Computed values

| Crystal | Space group | Theory | V/N [A^3/atom] |
|---|---|---|---|
| ordered BaTi0.5Zr0.5O3 | Amm2 | DFT (PBEsol) | 13.8 |